DFT results

According to r²SCAN on r²SCAN+rVV10 geometries, Fe substituting for Ti at the head-to-tail 90° (101) domain wall in tetragonal PbTiO$_{3}$ (DW area 89 Å² per defect, defect charge state -1, frac. coords. (0.5, 0.5, 0.5) in the nonpolar parent cell) (remark: not checked against measurements; the periodic cell distorts the wall's potential step; uncorrected for its images' field, which can attract the wall) has a defect binding energy at the domain wall, where positive values favour binding of 0.047 eV and a magnitude of the defect energy difference between the two domains of 0.002 eV.
According to LDA on r²SCAN+rVV10 geometries, Y substituting for Al at the 180° domain wall on (10-10) in wurtzite AlN (-2% in-plane (0001) biaxial strain, zigzag inversion domain wall IDB*, charge 0, wall coverage of one defect per 92 Å²) (remark: not checked against measurements) has a defect binding energy at the domain wall, where positive values favour binding of 0.041 eV and a magnitude of the defect energy difference between the two domains of 0.000 eV.
According to LDA on r²SCAN+rVV10 geometries, an interstitial O at the 180° domain wall on (010) in polar orthorhombic (Pca21) Hf0.5Zr0.5O2 (tetragonal mode flipped at the wall with zero polar-layer shift (local Pbca stacking), (001)-layered cations, defect charge -2, located at (0.5, 0, 1) of the nonpolar prototype cell, areal defect density 1/(53 Å²)) (remark: not checked against measurements; the defect partly reverses its neighbours; the defect changes its form as the wall passes; a layer can be half reversed, so the wall's places are only nominal; the extra O can hold its layer partly reversed; uncorrected for its images' field, which can attract the wall) has a defect binding energy at the domain wall, where positive values favour binding of 0.020 eV.
According to PBEsol on r²SCAN+rVV10 geometries, the O vacancy paired with Y replacing Hf at a head-to-tail 90° domain wall parallel to (011) in the ferroelectric o-phase (Pca21) of HfO$_{2}$ (a twin that exchanges b and c, by the operation (a,c,b), charge +1, defect at (0, 0, 0) and (0.25, -0.25, -0.25) of the non-polar parent's cell, 3-fold O site, one defect per 74 Å² of wall) (remark: not checked against measurements; the periodic cell distorts the wall's potential step; the wall slides freely from some places; uncorrected for its images' field, which can attract the wall) has a defect binding energy at the domain wall, where positive values favour binding of 0.664 eV.
At the r²SCAN+rVV10 level, 180° domain wall on (010) in ferroelectric orthorhombic Pca2_1 Hf$_{0.5}$Zr$_{0.5}$O$_{2}$ with Al substituted for Hf at the wall (tetragonal pattern preserved, polar layers aligned, layered cation ordering alternating along c, charge state -1, defect at (0, 0, 0) in the nonpolar parent cell, one defect per 53 Å² of wall area) (remark: not checked against measurements; the wall slides freely from some places; the wall is held partway through a step, so it depends on the defects' spacing; uncorrected for its images' field, which can attract the wall) shows a defect binding energy at the domain wall, where positive values favour binding of 0.382 eV.
At the LDA on r²SCAN+rVV10 geometries level, 180° domain wall on (010) in ferroelectric orthorhombic Pca2_1 HfO$_{2}$ with La substituted for Hf at the wall (locally Pbca boundary, tetragonal motif reversed, polar layers not offset, defect with charge -1 at (0, 0, 0) in the paraelectric parent cell, 53 Å² of boundary per defect) (remark: not checked against measurements; uncorrected for its images' field, which can attract the wall) shows a defect binding energy at the domain wall, where positive values favour binding of 0.072 eV and a magnitude of the defect energy difference between the two domains of 0.000 eV.
According to r²SCAN+rVV10, the (B_Al + Sc_Al) pair at the 180° (10-10) DW in wz-AlN (zigzag inversion domain boundary IDB*, charge state 0, defect at fractional coordinates (0.333, 0.667, 0) and (-0.333, 0.333, -0.5) of the non-polar parent cell, one defect per 93 Å² of wall) (remark: not checked against measurements) has a defect binding energy at the domain wall, where positive values favour binding of 0.129 eV and a magnitude of the defect energy difference between the two domains of 0.086 eV.
According to HSE06 on r²SCAN+rVV10 geometries, an O vacancy at the 180° domain wall on (100) in polar orthorhombic (Pca2₁) ZrO$_{2}$ (with the tetragonal pattern reversed and the polar layers in register, charge +2, defect at (0.25, 0.75, 0.25) of the non-polar parent's cell, 3-fold O site, one defect per 51 Å² of wall) (remark: not checked against measurements; the wall slides freely from some places; the wall is held partway through a step, so it depends on the defects' spacing; uncorrected for its images' field, which can attract the wall) has a defect binding energy at the domain wall, where positive values favour binding of 1.183 eV.
At the PBEsol on r²SCAN+rVV10 geometries level, a protonic defect bonded to O at the (010) 180° domain wall of ferroelectric orthorhombic Hf$_{0.5}$Zr$_{0.5}$O$_{2}$ (space group Pca2₁) (polar layers in register with no change of tetragonal pattern, alternating cation planes normal to c, defect with q = +1 at (0.25, 0.75, 0.25) referred to the non-polar parent cell, O site in 3-fold coordination, domain boundary area of 53 Å² per defect) (remark: not checked against measurements; the proton changes its anion as the wall passes; a lower form on the path isn't counted; uncorrected for its images' field, which can attract the wall) shows a defect binding energy at the domain wall, where positive values favour binding of -0.003 eV.
According to r²SCAN on r²SCAN+rVV10 geometries, Li-site In at the (11-20) 180° domain boundary in R3c LiNbO$_{3}$ (Y wall, defect charge +2, fractional position (0.25, 0.25, 0.25) in the non-polar parent's rhombohedral cell, areal density one defect per 82 Å²) (remark: not checked against measurements; uncorrected for its images' field, which can attract the wall) has a defect binding energy at the domain wall, where positive values favour binding of 0.006 eV and a magnitude of the defect energy difference between the two domains of 0.001 eV.
At the r²SCAN+rVV10 level, 180° domain wall on (010) in ferroelectric orthorhombic Pca2_1 ZrO$_{2}$ with Ti substituted for Zr at the wall (locally Pbca boundary, tetragonal motif reversed, polar layers not offset, defect with charge 0 at (0, 0, 0) in the paraelectric parent cell, 54 Å² of boundary per defect) (remark: not checked against measurements) shows a defect binding energy at the domain wall, where positive values favour binding of -0.004 eV and a magnitude of the defect energy difference between the two domains of 0.001 eV.
At the HSE06 on r²SCAN+rVV10 geometries level, H⁺ bonded to N at the 180° (11-20) domain wall in wurtzite AlN (IDB in the armchair configuration, defect charge q = +1, DW area of 107 Å² per defect) (remark: not checked against measurements; the defect partly reverses its neighbours; uncorrected for its images' field, which can attract the wall) shows a defect binding energy at the domain wall, where positive values favour binding of 0.442 eV and a magnitude of the defect energy difference between the two domains of 0.000 eV.
At the r²SCAN+rVV10 level, (Mg_Al, O_N) defect pair at the 180° domain wall parallel to (21-30) in hexagonal wurtzite AlN (IDB* domain wall, kink-to-kink distance 2½ cells, step carried by the kinks already present, charge 0, two-site defect at (0.333, 0.667, 0) and (-0.333, 0.333, 0) of the nonpolar parent unit cell, planar defect density of 1 per 82 Å² of wall) (remark: not checked against measurements) shows a defect binding energy at the domain wall, where positive values favour binding of 0.167 eV and a magnitude of the defect energy difference between the two domains of 0.000 eV.
According to PBEsol on r²SCAN+rVV10 geometries, a 180° domain wall on (10-10) in wurtzite-type AlN containing a N vacancy (inversion boundary IDB* with zigzag structure, defect with q = +3, periodic wall area 185 Å² per defect) (remark: not checked against measurements; uncorrected for its images' field, which can attract the wall) has a defect binding energy at the domain wall, where positive values favour binding of 0.504 eV and a magnitude of the defect energy difference between the two domains of 0.000 eV.
According to r²SCAN+rVV10, Li in place of Al at the 180° domain wall on (11-20) in wurtzite AlN (the armchair inversion boundary, charge -2, one defect per 107 Å² of wall) (remark: not checked against measurements; uncorrected for its images' field, which can attract the wall) has a defect binding energy at the domain wall, where positive values favour binding of 0.120 eV and a magnitude of the defect energy difference between the two domains of 0.000 eV.
According to PBEsol on r²SCAN+rVV10 geometries, Li-site Nd at the (11-20) 180° domain boundary in R3c LiNbO$_{3}$ (Y wall, defect charge +2, fractional position (0.25, 0.25, 0.25) in the non-polar parent's rhombohedral cell, areal density one defect per 82 Å²) (remark: not checked against measurements; uncorrected for its images' field, which can attract the wall) has a defect binding energy at the domain wall, where positive values favour binding of 0.063 eV and a magnitude of the defect energy difference between the two domains of 0.001 eV.
According to LDA on r²SCAN+rVV10 geometries, paired Sc_Al substituents at the 180° DW on (21-30) in wz-AlN (IDB* domain wall, kink-to-kink distance 2½ cells, step carried by the kinks already present, charge 0, two-site defect at (0.333, 0.667, 0) and (-0.667, -0.333, 0) of the nonpolar parent unit cell, planar defect density of 1 per 123 Å² of wall) (remark: not checked against measurements) has a defect binding energy at the domain wall, where positive values favour binding of 0.074 eV and a magnitude of the defect energy difference between the two domains of 0.000 eV.
According to r²SCAN on r²SCAN+rVV10 geometries, an O vacancy at the 180° domain wall on (110) in polar orthorhombic (Pca2₁) HfO$_{2}$ (with the tetragonal pattern reversed and the polar layers in register, charge +2, defect at (0.25, 0.75, 0.25) of the non-polar parent's cell, 3-fold O site, one defect per 73 Å² of wall) (remark: not checked against measurements; uncorrected for its images' field, which can attract the wall) has a defect binding energy at the domain wall, where positive values favour binding of 0.963 eV and a magnitude of the defect energy difference between the two domains of 0.002 eV.
At the LDA on r²SCAN+rVV10 geometries level, W in place of Hf at the 180° domain wall on (010) in polar orthorhombic (Pca21) Hf0.5Zr0.5O2 (with the tetragonal pattern reversed and the polar layers in register, which is locally Pbca, cations ordered in planes that alternate along c, charge +2, defect at (0, 0, 0) of the non-polar parent's cell, one defect per 53 Å² of wall) (remark: not checked against measurements; uncorrected for its images' field, which can attract the wall) shows a defect binding energy at the domain wall, where positive values favour binding of -0.010 eV and a magnitude of the defect energy difference between the two domains of 0.001 eV.
According to HSE06 on r²SCAN+rVV10 geometries, Zr in place of Hf at the 180° domain wall on (010) in polar orthorhombic (Pca21) HfO2 (with the tetragonal pattern kept and the polar layers in register, at -1% biaxial strain across the polar axis, charge 0, defect at (0, 0, 0) of the non-polar parent's cell, one defect per 53 Å² of wall) (remark: not checked against measurements) has a defect binding energy at the domain wall, where positive values favour binding of 0.024 eV and a magnitude of the defect energy difference between the two domains of 0.001 eV.
At the r²SCAN on r²SCAN+rVV10 geometries level, 180° domain wall on (100) in ferroelectric orthorhombic Pca2_1 HfO$_{2}$ with H substituted for O at the wall (with the tetragonal pattern reversed and the polar layers in register, charge +1, defect at (0.25, 0.75, 0.25) of the non-polar parent's cell, 3-fold O site, one defect per 51 Å² of wall) (remark: not checked against measurements; the wall slides freely from some places; uncorrected for its images' field, which can attract the wall) shows a defect binding energy at the domain wall, where positive values favour binding of 0.431 eV.
According to r²SCAN on r²SCAN+rVV10 geometries, Ca in place of Li at the 180° domain wall on (11-20) in R3c LiNbO3 (the Y wall, charge +1, defect at (0.25, 0.25, 0.25) of the non-polar parent's rhombohedral cell, one defect per 82 Å² of wall) (remark: not checked against measurements; uncorrected for its images' field, which can attract the wall) has a defect binding energy at the domain wall, where positive values favour binding of 0.033 eV and a magnitude of the defect energy difference between the two domains of 0.001 eV.
At the LDA on r²SCAN+rVV10 geometries level, paired Al_Hf and V_O at the 180° DW on (010) in o-HfO$_{2}$ (Pca2_1) (X$_{2}$^- mode changes sign across the DW, polar layers unshifted (locally Pbca), q = +1, pair at (0, 0, 0) and (-0.25, -0.25, -0.25) in the nonpolar reference cell, O_3c site, 1 pair/53 Å² of DW) (remark: not checked against measurements; the defect partly reverses its neighbours; the defect changes its form as the wall passes; a layer can be half reversed, so the wall's places are only nominal; uncorrected for its images' field, which can attract the wall) shows a defect binding energy at the domain wall, where positive values favour binding of -0.060 eV.
According to HSE06 on r²SCAN+rVV10 geometries, Sn_Ti at the 180° (100) domain wall in tetragonal BaTiO$_{3}$ (a and b locked to those of SrTiO$_{3}$, defect with q = 0 at (0.5, 0.5, 0.5) (non-polar parent cell, fractional), A$_{wall}$ = 65 Å² per defect) (remark: not checked against measurements; the defect partly reverses its neighbours) has a defect binding energy at the domain wall, where positive values favour binding of 0.034 eV and a magnitude of the defect energy difference between the two domains of 0.000 eV.